Computed values

r²SCAN run on rhombohedral Ga4Al3NSb6 (space group R3m, No. 160) finished: theoretical density = 4.963 g/cm³, nearest-neighbor distance averaged over all atoms = 2.505 Å, a = 4.211 Å, unit cell dimension c = 72.21 Å, mean Sb-site bond distance (CN = 4) = 2.626 Å